Calculated properties

We ran r2SCAN+U on orthorhombic FeAlF₅(010) (Immm) (terminated by F over FeAlF₃, from the bulk band edges) and found that its VBM depth below vacuum is 6.70 eV.